K2Au4AsPSe8 (space group P222) by DFT-LDA (remark: doubtful: it includes the strain energy of another functional's geometry) => energy of mixing ΔE$_{mix}$ (reference states: KAu$_{2}$PSe$_{4}$ and KAu$_{2}$AsSe$_{4}$, both in space group I222) 0.207 meV/atom